DFT results

Task: estimate the r2SCAN result for B2 Ga2 Mg4 Si1 (P$\bar{6}$m2, hexagonal).
Answer: density 3.38 g/cm³, energy above competing phases 155 meV/atom, cohesive energy 3.31 eV/atom and states at Fermi level 0.32 per eV per atom